Calculated properties

## interstitial O at the asymmetric 35.4° grain boundary (1 -4 1)/(-11 -4 5) (Σ27) in bcc W, site ranked 29 of 88 from the most stable by a learned potential, 0.78 solute atoms per nm²
r2SCAN results
remark: not checked against measurements; the solute changed the boundary's structure
solute energy relative to that at its most favourable site in bulk W (negative values indicate a segregation tendency): -2.46 eV

## gas-phase ion-pair formation e⁻ + SiMe2(NEt2) → SiMe2⁻ + NEt2⁺ (rearranged) + e⁻
B2GP-PLYP-D3(BJ)//ωB97X-D3(BJ) results
remark: not checked against measurements
E$_{th}$ (thermochemical, 0 K): 7.59 eV

## an O vacancy near the interface of orthorhombic Hf0.5Zr0.5O2(100) on amorphous SiO2, 1.8 Å into the orthorhombic Hf0.5Zr0.5O2 from interface 1, total charge 0, reaction: the O vacancy + H2 → 2 H on its cations
HSE06 results
remark: one path at one site in one model; an end point may not be fully relaxed; more than one step, with one saddle converged; not checked against measurements
transition-state energy relative to the isolated neutral site and gas-phase H$_2$: 0.61 eV

## P-site-doped InP (F-43m) with 7.3×10²⁰ Ge atoms per cm³ (3.7% of that sublattice), non-SOC calculation, ordered array of charge-neutral dopants, undoped r2SCAN+rVV10 cell parameters
r2SCAN results
remark: not checked against measurements
Fermi level position below the valence band maximum: 0.190 eV
E$_C$ − E$_F$: 1.103 eV

## the gas-phase ion-pair formation e⁻ + Ta(OEt) → Ta⁺ + OEt⁻ + e⁻
CCSD(T)//ωB97X-D3(BJ) results
remark: not checked against measurements; spin-contaminated; an atom's spin-orbit lowering may be too small
E$_{th}$ (thermochemical, 0 K): 10.43 eV

## reaction SeH(CF$_3$)(g) → Se(CF$_3$)(g) + H(g)
CCSD(T)//ωB97X-D3(BJ) results
remark: not checked against measurements
D_0: 3.30 eV

## the reaction Mo(NH)F3* → MoNF3* + H* on Mo/N-terminated β-Mo2N(001)
rev-vdW-DF2 results
remark: this method puts whole depositions too far uphill
ΔE of reaction with adsorbates at infinite separation: 0.02 eV

## gaseous InMe3(CO), name: carbonyltrimethylindium
binary-encounter-Bethe (BEB) theory on Hartree-Fock orbitals with an ωB97M-V threshold results
remark: not checked against measurements
10 eV total electron ionisation (EI) cross-section: 0.389 Å²
12 eV total electron ionisation (EI) cross-section: 1.11 Å²
15 eV total electron ionisation (EI) cross-section: 2.42 Å²
20 eV total electron ionisation (EI) cross-section: 5.81 Å²
30 eV total electron ionisation (EI) cross-section: 10.7 Å²
50 eV total electron ionisation (EI) cross-section: 15.1 Å²

## NaCl-type AlN with Sc substituting 29.2% of the cations, relaxed lattice parameters and positions (zero stress), one Al$_{34}$Sc$_{14}$N$_{48}$ SQS, no configurational averaging
PBEsol results
remark: the same calculation in HSE06 missed its lab check
theoretical band gap (counting any defect levels): 1.40 eV

## HfZrO4 [Pc], Y on Hf's site next to interstitial H, polar orthorhombic phase, Hf and Zr in alternate (001) planes, charge 0, C1 symmetry, local vibrational mode: the highest of 2, mainly a stretch of O-H
r2SCAN results
Δω$_{harm}$ (H→D at the defect): -979.3 cm^-1
H/D wavenumber ratio in the harmonic approximation on deuteration of the defect: 1.376
Δω$_{harm}$ (¹⁶O → ¹⁸O at an O site 0.97 Å from the defect H): -11.1 cm^-1

## tetragonal (P42/nmc) Hf0.5Zr0.5O2 with Lu on 12.5% of the cation sites and Ta on 12.5% of the cation sites, stress-free, one quasi-random Hf12Zr12Lu4Ta4O64 cell
HSE06 on r2SCAN+rVV10 geometries results
remark: not checked against measurements
theoretical band gap (counting any defect levels): 5.39 eV

## gaseous PCl2(OEt)⁻, doublet, anion of: dichloro(ethoxy)phosphine
ωB97X-D3(BJ) results
P–Cl interatomic distance (central atom to ligand): 2.398 Å
R_P–O: 1.624 Å
Cl-P-Cl bond angle: 157 °
minimum Cl-P-O angle: 91 °
maximum bond angle θ(Cl-P-O): 92 °

## gas-phase dissociative ionization e⁻ + PMe2(NCO) → PMe2 + NCO⁺ + 2 e⁻
PBE0-D3(BJ)//ωB97X-D3(BJ) results
remark: not checked against measurements
E$_{th}$ (thermochemical, 0 K): 15.56 eV

## Mn–Pd pair (neutral atoms, isolated), lowest electronic state found, classical scattering, repulsive part of the potential, vs. center-of-mass energy
scalar-relativistic PBE0 results
remark: not checked against measurements
elastic momentum-transfer cross section Q$_m$ at 100 eV: 3.86 Å²
elastic momentum-transfer cross section Q$_m$ at 300 eV: 2.44 Å²
elastic momentum-transfer cross section Q$_m$ at 1000 eV: 1.37 Å²
elastic momentum-transfer cross section Q$_m$ at 3000 eV: 0.735 Å²

## SiH$_3$ on clean NiSi(010) (Pnma setting, b the shortest axis), intact molecule, surface coverage 0.89 nm^-2
rev-vdW-DF2 results
remark: not checked against measurements; may include a relaxation of the slab itself; the thin slab distorts; the surface is metastable, as it has a lower form; at best metastable, as a reacted form is lower in r2SCAN+rVV10
adsorption energy (negative if bound): -2.53 eV

## free-standing ZrO$_2$ slab (parent phase: polar orthorhombic Pca21, orientation: (010), cation layers: 2), polar direction c, at the film's own equilibrium in-plane lattice, areas of the bulk-truncated cell, no surface passivation
HSE06 on r2SCAN+rVV10 geometries results
remark: not checked against measurements
bulk energy of the parent phase with respect to monoclinic P21/c bulk: 62.7 meV per cation

## freestanding rutile-type SnO$_2$ (P42/mnm) nanosheet with (100) faces and a thickness of 5 cation layers, no adsorbates
r2SCAN+rVV10 results
remark: not checked against measurements
average surface M–O_2c bond length: 2.00 Å
avg. Bader charge of surface O (CN = 2): -1.16 e
average surface M–O_3c bond length: 2.10 Å
avg. Bader charge of surface O (CN = 3): -1.27 e

## SiH2(NHtBu)2 adsorbed on bare cubic TaN(100), distorted, intact molecule, surface coverage 0.65 nm^-2
vdW-DF2 results
remark: the same calculation in r2SCAN+rVV10 missed its lab check; the thin slab distorts; the surface is metastable, as it has a lower form
adsorption energy (negative if bound): -1.60 eV

## zinc-blende Si$_{0.5}$Ge$_{0.5}$, silicon vacancy neighboring hydrogen in an interstitial position, an ordered alloy, charge -1, spin 1, about C3v symmetry, nucleus: Si with 4 Ge at 2.40 to 2.43 Å, 2.43 Å from the atom with the most spin, mean of 6 alike
PBEsol on HSE06 geometries results
remark: the isotropic part lacks core polarization
²⁹Si a$_{iso}$: -11.7 MHz
b(²⁹Si) (A∥ = a + 2b): -2.72 MHz

## amorphous In-Ga-Zn oxide (In:Ga:Zn = 1:2:1), In atom (bonded to 5 O; 2.65 Å from the defect) at interstitial H (charge -1; as a hydroxyl; nearest metals Zn at 2.3 Å, Zn at 2.4 Å, Ga at 2.5 Å, In at 2.7 Å and In at 3.0 Å)
r2SCAN results
remark: not checked against measurements; a learned potential made the glass; metals trap two of the electrons, and in HSE06 such forms are almost never as stable as charge +1; without the cell's charged background, about 0.2 eV higher per unit of positive charge; with the core hole its sign may differ
In 1s binding energy shift without final-state effects, relative to the In average in the defect-free film: 0.17 eV
initial-state In 1s core-level shift (CLS) from the same atom's binding energy in the pristine structure: -0.18 eV

## rhodium metal [No. 225], H substituting for Rh in an off-center position
r2SCAN results
ΔV$_{rel}$, 216-site supercell: -3.4 Å^3
distance from the point-defect atom to the closest rhodium atom: 1.81 Å
H defect-atom offset from the site center, Δr: 1.25 Å
net atomic charge of the H defect atom from Bader analysis: -0.11 e

## Sc–Cu pair (neutral atoms, isolated), lowest state found, E(AB) − E(A) − E(B)
scalar-relativistic MP2 results
remark: not checked against measurements; less sure, as one determinant describes the pair poorly
interatomic potential at 1.5 Å: 6.525 eV

## otherwise clean Si (001)-2×1 surface with −1.5% in-plane lattice strain, reaction SiH2* → SiH* + H* (decomposition of an adsorbed fragment; the group's H moves to a surface Si atom that is two bonds from its site) bridging the two atoms of one dimer (Si and Si), lateral cell area of 2.29 nm²
transition-state theory on r2SCAN+rVV10 results
remark: this method missed its lab check on barriers; the path was followed in a higher electronic state
log10 k (k in s⁻¹) at 400 °C: 5.4
log10 k (k in s⁻¹) at 600 °C: 7.1
log10 k (k in s⁻¹) at 800 °C: 8.2
log10 k (k in s⁻¹) at 1000 °C: 9.0

## gaseous MoOClBr, name: bromochlorooxomolybdenum
ωB97X-D3(BJ) results
harmonic frequency 1 of 6 (lowest to highest): 87 cm^-1
harmonic frequency 2 of 6 (lowest to highest): 109 cm^-1
harmonic frequency 3 of 6 (lowest to highest): 186 cm^-1
harmonic frequency 4 of 6 (lowest to highest): 306 cm^-1
harmonic frequency 5 of 6 (lowest to highest): 431 cm^-1
harmonic frequency 6 of 6 (lowest to highest): 1112 cm^-1

## boron nitride [No. 194], (10$\bar{1}$0) slab, layered hexagonal structure, 17.3 Å slab, relaxed in the 1×1 cell, cut between atomic planes 1.44 Å apart, with B and N outermost on both sides, for the B atom 0.56 Å below the outermost atom
r2SCAN+rVV10 results
outward relaxation relative to the bulk-terminated position: -0.13 Å
in-plane displacement from the bulk position: 0.42 Å
Bader charge: 2.28 e
minimum B-N distance: 1.449 Å

## atomic Cl on CO-precovered Ir(111) (5.8 CO/nm²), lateral cell area: 1.03 nm²
RPBE//rev-vdW-DF2 results
remark: the same calculation in rev-vdW-DF2 missed its lab check on clean surfaces
adsorption energy E$_{ads}$ (negative = bound): -2.34 eV
coverage-induced change in adsorption energy from the clean surface (positive if weaker): 0.23 eV

## amorphous SiO2 with 4.1 OH per nm², inhibitor layer of hexafluoroacetylacetone (enol) (bound by Hhfac + OH* → C5HO2F6* + H2O), 1.45 nm² cell, 0.7 molecules per nm²
r2SCAN+rVV10 results
remark: one patch of a glass that a learned potential made; the slab has a lower form; this layer may not form
fractional surface coverage by the molecules' van der Waals spheres: 0.30
D$_{max}$ of the openings in the layer: 7.9 Å
average height of each molecule's highest atom above the surface: 2.3 Å

## Y-doped wurtzite AlN with Y on 33.3% of cation sites, film orientation (0001), +2% biaxial strain, single quasi-random Al$_{32}$Y$_{16}$N$_{48}$ supercell, mono-domain
PBEsol results
remark: not checked against measurements
piezoelectric coefficient e$_{33}$: 2.57 C/m2
piezoelectric coefficient e$_{31}$: -0.71 C/m2
piezoelectric coefficient e$_{15}$: -0.27 C/m2
substrate-clamped piezoelectric coefficient (e$_{31}$,f): -2.24 C/m2

## OH⁻-mediated Ge–Si bond scission in the SiGe model cluster GeH(SiH$_3$)$_2$-SiH$_3$ in water, 3 more waters included explicitly, 1 mol dm⁻³ etchant, proceeds directly with no adduct
r2SCAN-D4/SMD//B3LYP-D4 results
remark: this method missed its lab check; the change with temperature is unreliable; ωB97M-V's barriers for Ge and SiGe are far above those from measured etch rates
base-10 logarithm of the per-bond Eyring rate in s⁻¹ at 80 °C and an etchant concentration of 1 mol L⁻¹: -8.0

## aluminum [No. 225], Cd substituting for Al at an intrinsic stacking fault (ISF) on (111)
r2SCAN (VASP) results
remark: this method missed its lab check; no larger than its uncertainty
Δγ per 1% of sites (dilute random solution estimate): 0.3 mJ/m²

## HfRe$_2$ [No. 194], cell and coordinates from the r²SCAN meta-GGA
HSE06 + Boltzmann transport with a constant relaxation time results
remark: the same calculation in r2SCAN missed its lab check on Hall coefficients for a constant mean free path
low-field ordinary Hall constant at 295 K for a field applied along the a direction (positive if hole-like): -1.29 ×10⁻¹⁰ m³/C
ordinary weak-field Hall coefficient at 295 K with the field along the c axis (negative for electron-like carriers): 5.35 ×10⁻¹⁰ m³/C
ordinary Hall coefficient R$_0$ in the weak-field limit at 295 K, averaged over directions (negative for electron-like carriers): 0.924 ×10⁻¹⁰ m³/C

## zinc-blende GaAs [F-43m], Er on Ga's site, neutral, 1e20 defects/cm³
HSE06 (partly with r2SCAN force constants) + T-matrix and Boltzmann transport results
remark: the same calculation in r2SCAN missed its lab check; from a small supercell, whose images affect the defect strongly
mean phonon-defect scattering rate τ⁻¹ at 0.5 THz from the mass perturbation V$_M$ alone: 0.022 ns⁻¹
mean phonon-defect scattering rate τ⁻¹ at 1 THz from the mass perturbation V$_M$ alone: 0.54 ns⁻¹
mean phonon-defect scattering rate τ⁻¹ at 1.5 THz from the mass perturbation V$_M$ alone: 8.1 ns⁻¹
mean phonon-defect scattering rate τ⁻¹ at 2 THz from the mass perturbation V$_M$ alone: 56 ns⁻¹
mean phonon-defect scattering rate τ⁻¹ at 3 THz from the mass perturbation V$_M$ alone: 21 ns⁻¹
mean phonon-defect scattering rate τ⁻¹ at 4 THz from the mass perturbation V$_M$ alone: 5.7 ns⁻¹